According to Boltzmann equation in r²SCAN, with Ag's mass set to 300, Sr5Ag2O8 (strontium silver oxide) (I4/mmm) (temperature: 300, mass of: Ag, mass: 300.0) has an average lattice thermal conductivity at 300 K (BTE, r2SCAN) with the atomic mass of one element changed of 4.92 W m-1 K-1, a largest eigenvalue of κ_lat (r2SCAN, phonon BTE, T = 300 K, one element's mass altered) of 5.13 W m-1 K-1, a minimum over directions of the lattice thermal conductivity κl at 300 K from r2SCAN Boltzmann transport with mass substitution on one element of 4.82 W m-1 K-1, a lattice thermal conductivity anisotropy κ_max/κ_min at 300 K with one element's mass changed (BTE, r2SCAN) of 1.07, a mean phonon thermal conductivity of the isotopically pure crystal at 300 K from the Boltzmann transport equation in r2SCAN, with the mass of one element altered of 4.94 W m-1 K-1 and a mean phonon Γ/ω at 300 K (r2SCAN BTE, atomic mass of one species altered) of 2.66 %.
According to Boltzmann equation in r²SCAN, with Al's mass set to 69.7, MgAl2O4 spinel (Fd-3m) (temperature: 300, grain: 20, mass of: Al, mass: 69.7) has an average lattice thermal conductivity at 300 K (BTE, r2SCAN) with the atomic mass of one element changed of 28.67 W m-1 K-1, a largest eigenvalue of κ_lat (r2SCAN, phonon BTE, T = 300 K, one element's mass altered) of 28.67 W m-1 K-1, a minimum over directions of the lattice thermal conductivity κl at 300 K from r2SCAN Boltzmann transport with mass substitution on one element of 28.67 W m-1 K-1, a lattice thermal conductivity anisotropy κ_max/κ_min at 300 K with one element's mass changed (BTE, r2SCAN) of 1.00, a mean phonon thermal conductivity of the isotopically pure crystal at 300 K from the Boltzmann transport equation in r2SCAN, with the mass of one element altered of 28.84 W m-1 K-1 and a mean phonon Γ/ω at 300 K (r2SCAN BTE, atomic mass of one species altered) of 1.10 %.
At the Boltzmann equation in r²SCAN, with Sc's mass set to 88.9 level, BiSc(PO4)2 (I-4m2) (temperature: 300, grain: 20, mass of: Sc, mass: 88.9) shows an average lattice thermal conductivity at 300 K (BTE, r2SCAN) with the atomic mass of one element changed of 3.06 W m-1 K-1, a largest eigenvalue of κ_lat (r2SCAN, phonon BTE, T = 300 K, one element's mass altered) of 3.88 W m-1 K-1, a minimum over directions of the lattice thermal conductivity κl at 300 K from r2SCAN Boltzmann transport with mass substitution on one element of 2.64 W m-1 K-1, a lattice thermal conductivity anisotropy κ_max/κ_min at 300 K with one element's mass changed (BTE, r2SCAN) of 1.47, a mean phonon thermal conductivity of the isotopically pure crystal at 300 K from the Boltzmann transport equation in r2SCAN, with the mass of one element altered of 3.06 W m-1 K-1 and a mean phonon Γ/ω at 300 K (r2SCAN BTE, atomic mass of one species altered) of 2.57 %.
According to Boltzmann equation in r²SCAN, with Ba's mass set to 300, Ba3Ir2O9 (barium iridium oxide) (R-3c) (temperature: 300, mass of: Ba, mass: 300.0) (remark: without scattering by spins) has an average lattice thermal conductivity at 300 K (BTE, r2SCAN) with the atomic mass of one element changed of 1.56 W m-1 K-1, a largest eigenvalue of κ_lat (r2SCAN, phonon BTE, T = 300 K, one element's mass altered) of 1.61 W m-1 K-1, a minimum over directions of the lattice thermal conductivity κl at 300 K from r2SCAN Boltzmann transport with mass substitution on one element of 1.46 W m-1 K-1, a lattice thermal conductivity anisotropy κ_max/κ_min at 300 K with one element's mass changed (BTE, r2SCAN) of 1.10, a mean phonon thermal conductivity of the isotopically pure crystal at 300 K from the Boltzmann transport equation in r2SCAN, with the mass of one element altered of 1.57 W m-1 K-1 and a lattice thermal conductivity along the a axis at 300 K from the Boltzmann transport equation in r2SCAN with the atomic mass of one element changed of 1.61 W m-1 K-1.
According to Boltzmann equation in r²SCAN, with La's mass set to 30, La2SiP (Cmcm) (temperature: 300, mass of: La, mass: 30.0) (remark: without scattering by electrons; metallic, and in good metals electrons carry most of the heat; the lattice part leaves out scattering by electrons, so may be too high) has an average lattice thermal conductivity at 300 K (BTE, r2SCAN) with the atomic mass of one element changed of 18.03 W m-1 K-1, a largest eigenvalue of κ_lat (r2SCAN, phonon BTE, T = 300 K, one element's mass altered) of 24.29 W m-1 K-1, a minimum over directions of the lattice thermal conductivity κl at 300 K from r2SCAN Boltzmann transport with mass substitution on one element of 6.03 W m-1 K-1, a lattice thermal conductivity anisotropy κ_max/κ_min at 300 K with one element's mass changed (BTE, r2SCAN) of 4.03, a mean phonon thermal conductivity of the isotopically pure crystal at 300 K from the Boltzmann transport equation in r2SCAN, with the mass of one element altered of 18.16 W m-1 K-1 and a lattice thermal conductivity along the a axis at 300 K from the Boltzmann transport equation in r2SCAN with the atomic mass of one element changed of 24.29 W m-1 K-1.
At the Boltzmann equation in r²SCAN, with Li's mass set to 40 level, LiGe2N3 (Cmc2_1) (temperature: 300, mass of: Li, mass: 40.0) shows an average lattice thermal conductivity at 300 K (BTE, r2SCAN) with the atomic mass of one element changed of 34.01 W m-1 K-1, a largest eigenvalue of κ_lat (r2SCAN, phonon BTE, T = 300 K, one element's mass altered) of 40.65 W m-1 K-1, a minimum over directions of the lattice thermal conductivity κl at 300 K from r2SCAN Boltzmann transport with mass substitution on one element of 27.76 W m-1 K-1, a lattice thermal conductivity anisotropy κ_max/κ_min at 300 K with one element's mass changed (BTE, r2SCAN) of 1.46, a mean phonon thermal conductivity of the isotopically pure crystal at 300 K from the Boltzmann transport equation in r2SCAN, with the mass of one element altered of 36.13 W m-1 K-1 and a mean phonon Γ/ω at 300 K (r2SCAN BTE, atomic mass of one species altered) of 0.92 %.
At the Boltzmann equation in r²SCAN, with As's mass set to 209 level, W2SbAs3O12 (Pm) (temperature: 300, mass of: As, mass: 209.0) shows an average lattice thermal conductivity at 300 K (BTE, r2SCAN) with the atomic mass of one element changed of 5.02 W m-1 K-1, a largest eigenvalue of κ_lat (r2SCAN, phonon BTE, T = 300 K, one element's mass altered) of 6.94 W m-1 K-1, a minimum over directions of the lattice thermal conductivity κl at 300 K from r2SCAN Boltzmann transport with mass substitution on one element of 3.97 W m-1 K-1, a lattice thermal conductivity anisotropy κ_max/κ_min at 300 K with one element's mass changed (BTE, r2SCAN) of 1.75, a mean phonon thermal conductivity of the isotopically pure crystal at 300 K from the Boltzmann transport equation in r2SCAN, with the mass of one element altered of 5.02 W m-1 K-1 and a mean phonon Γ/ω at 300 K (r2SCAN BTE, atomic mass of one species altered) of 1.75 %.
According to Boltzmann equation in r²SCAN, with Ru's mass set to 90, RuSi2 (ruthenium silicide) (Cmce) (temperature: 300, mass of: Ru, mass: 90.0) has an average lattice thermal conductivity at 300 K (BTE, r2SCAN) with the atomic mass of one element changed of 21.01 W m-1 K-1, a largest eigenvalue of κ_lat (r2SCAN, phonon BTE, T = 300 K, one element's mass altered) of 22.26 W m-1 K-1, a minimum over directions of the lattice thermal conductivity κl at 300 K from r2SCAN Boltzmann transport with mass substitution on one element of 20.06 W m-1 K-1, a lattice thermal conductivity anisotropy κ_max/κ_min at 300 K with one element's mass changed (BTE, r2SCAN) of 1.11, a mean phonon thermal conductivity of the isotopically pure crystal at 300 K from the Boltzmann transport equation in r2SCAN, with the mass of one element altered of 22.20 W m-1 K-1 and a mean phonon Γ/ω at 300 K (r2SCAN BTE, atomic mass of one species altered) of 0.36 %.
At the Boltzmann equation in r²SCAN, with P's mass set to 74.9 level, B6P (R-3m) (temperature: 300, mass of: P, mass: 74.9) shows an average lattice thermal conductivity at 300 K (BTE, r2SCAN) with the atomic mass of one element changed of 166.54 W m-1 K-1, a largest eigenvalue of κ_lat (r2SCAN, phonon BTE, T = 300 K, one element's mass altered) of 173.17 W m-1 K-1, a minimum over directions of the lattice thermal conductivity κl at 300 K from r2SCAN Boltzmann transport with mass substitution on one element of 153.29 W m-1 K-1, a lattice thermal conductivity anisotropy κ_max/κ_min at 300 K with one element's mass changed (BTE, r2SCAN) of 1.13, a mean phonon thermal conductivity of the isotopically pure crystal at 300 K from the Boltzmann transport equation in r2SCAN, with the mass of one element altered of 180.46 W m-1 K-1 and a mean phonon Γ/ω at 300 K (r2SCAN BTE, atomic mass of one species altered) of 0.16 %.
According to Boltzmann equation in r²SCAN, with Mg's mass set to 200.6, ordered Mg0.5Hg0.5SiP2 (I-4) (temperature: 300, mass of: Mg, mass: 200.6) has an average lattice thermal conductivity at 300 K (BTE, r2SCAN) with the atomic mass of one element changed of 5.83 W m-1 K-1, a largest eigenvalue of κ_lat (r2SCAN, phonon BTE, T = 300 K, one element's mass altered) of 5.93 W m-1 K-1, a minimum over directions of the lattice thermal conductivity κl at 300 K from r2SCAN Boltzmann transport with mass substitution on one element of 5.64 W m-1 K-1, a lattice thermal conductivity anisotropy κ_max/κ_min at 300 K with one element's mass changed (BTE, r2SCAN) of 1.05, a mean phonon thermal conductivity of the isotopically pure crystal at 300 K from the Boltzmann transport equation in r2SCAN, with the mass of one element altered of 6.13 W m-1 K-1 and a mean phonon Γ/ω at 300 K (r2SCAN BTE, atomic mass of one species altered) of 1.01 %.
According to Boltzmann equation in r²SCAN, with S's mass set to 88.9, YHS (P-6m2) (temperature: 300, mass of: S, mass: 88.9) has an average lattice thermal conductivity at 300 K (BTE, r2SCAN) with the atomic mass of one element changed of 28.24 W m-1 K-1, a largest eigenvalue of κ_lat (r2SCAN, phonon BTE, T = 300 K, one element's mass altered) of 28.81 W m-1 K-1, a minimum over directions of the lattice thermal conductivity κl at 300 K from r2SCAN Boltzmann transport with mass substitution on one element of 27.96 W m-1 K-1, a lattice thermal conductivity anisotropy κ_max/κ_min at 300 K with one element's mass changed (BTE, r2SCAN) of 1.03, a mean phonon thermal conductivity of the isotopically pure crystal at 300 K from the Boltzmann transport equation in r2SCAN, with the mass of one element altered of 31.39 W m-1 K-1 and a mean phonon Γ/ω at 300 K (r2SCAN BTE, atomic mass of one species altered) of 0.20 %.
At the Boltzmann equation in r²SCAN, with Ga's mass set to 300 level, GaGeO3 (P-31m) (temperature: 300, mass of: Ga, mass: 300.0) shows an average lattice thermal conductivity at 300 K (BTE, r2SCAN) with the atomic mass of one element changed of 20.68 W m-1 K-1, a largest eigenvalue of κ_lat (r2SCAN, phonon BTE, T = 300 K, one element's mass altered) of 23.09 W m-1 K-1, a minimum over directions of the lattice thermal conductivity κl at 300 K from r2SCAN Boltzmann transport with mass substitution on one element of 15.86 W m-1 K-1, a lattice thermal conductivity anisotropy κ_max/κ_min at 300 K with one element's mass changed (BTE, r2SCAN) of 1.46, a mean phonon thermal conductivity of the isotopically pure crystal at 300 K from the Boltzmann transport equation in r2SCAN, with the mass of one element altered of 21.24 W m-1 K-1 and a mean phonon Γ/ω at 300 K (r2SCAN BTE, atomic mass of one species altered) of 1.09 %.
According to Boltzmann equation in r²SCAN, with Zn's mass set to 24.3, ordered Mg0.5Zn0.5S (P-4m2) (temperature: 300, mass of: Zn, mass: 24.3) has an average lattice thermal conductivity at 300 K (BTE, r2SCAN) with the atomic mass of one element changed of 34.31 W m-1 K-1, a largest eigenvalue of κ_lat (r2SCAN, phonon BTE, T = 300 K, one element's mass altered) of 35.74 W m-1 K-1, a minimum over directions of the lattice thermal conductivity κl at 300 K from r2SCAN Boltzmann transport with mass substitution on one element of 31.44 W m-1 K-1, a lattice thermal conductivity anisotropy κ_max/κ_min at 300 K with one element's mass changed (BTE, r2SCAN) of 1.14, a mean phonon thermal conductivity of the isotopically pure crystal at 300 K from the Boltzmann transport equation in r2SCAN, with the mass of one element altered of 36.20 W m-1 K-1 and a mean phonon Γ/ω at 300 K (r2SCAN BTE, atomic mass of one species altered) of 0.64 %.
According to Boltzmann equation in r²SCAN+rVV10, with Ca's mass set to 87.6, Ca2CdAs2 (Cmc21) (temperature: 300, mass of: Ca, mass: 87.6) has an average lattice thermal conductivity at 300 K (BTE, r2SCAN) with the atomic mass of one element changed of 1.77 W m-1 K-1, a largest eigenvalue of κ_lat (r2SCAN, phonon BTE, T = 300 K, one element's mass altered) of 2.27 W m-1 K-1, a minimum over directions of the lattice thermal conductivity κl at 300 K from r2SCAN Boltzmann transport with mass substitution on one element of 1.41 W m-1 K-1, a lattice thermal conductivity anisotropy κ_max/κ_min at 300 K with one element's mass changed (BTE, r2SCAN) of 1.62, a mean phonon thermal conductivity of the isotopically pure crystal at 300 K from the Boltzmann transport equation in r2SCAN, with the mass of one element altered of 1.78 W m-1 K-1 and a mean phonon Γ/ω at 300 K (r2SCAN BTE, atomic mass of one species altered) of 2.30 %.
According to Boltzmann equation in r²SCAN, with In's mass set to 16, thortveitite-type In2Si2O7 (temperature: 300, mass of: In, mass: 16.0) has an average lattice thermal conductivity at 300 K (BTE, r2SCAN) with the atomic mass of one element changed of 14.01 W m-1 K-1, a largest eigenvalue of κ_lat (r2SCAN, phonon BTE, T = 300 K, one element's mass altered) of 16.26 W m-1 K-1, a minimum over directions of the lattice thermal conductivity κl at 300 K from r2SCAN Boltzmann transport with mass substitution on one element of 12.58 W m-1 K-1, a lattice thermal conductivity anisotropy κ_max/κ_min at 300 K with one element's mass changed (BTE, r2SCAN) of 1.29, a mean phonon thermal conductivity of the isotopically pure crystal at 300 K from the Boltzmann transport equation in r2SCAN, with the mass of one element altered of 14.04 W m-1 K-1 and a mean phonon Γ/ω at 300 K (r2SCAN BTE, atomic mass of one species altered) of 1.64 %.
At the Boltzmann equation in r²SCAN+rVV10, with Al's mass set to 45.4 level, Al2BiSb (aluminum bismuth antimonide) (P-4m2) (temperature: 300, mass of: Al, mass: 45.4) shows an average lattice thermal conductivity at 300 K (BTE, r2SCAN) with the atomic mass of one element changed of 24.16 W m-1 K-1, a largest eigenvalue of κ_lat (r2SCAN, phonon BTE, T = 300 K, one element's mass altered) of 26.01 W m-1 K-1, a minimum over directions of the lattice thermal conductivity κl at 300 K from r2SCAN Boltzmann transport with mass substitution on one element of 20.46 W m-1 K-1, a lattice thermal conductivity anisotropy κ_max/κ_min at 300 K with one element's mass changed (BTE, r2SCAN) of 1.27, a mean phonon thermal conductivity of the isotopically pure crystal at 300 K from the Boltzmann transport equation in r2SCAN, with the mass of one element altered of 24.26 W m-1 K-1 and a mean phonon Γ/ω at 300 K (r2SCAN BTE, atomic mass of one species altered) of 0.30 %.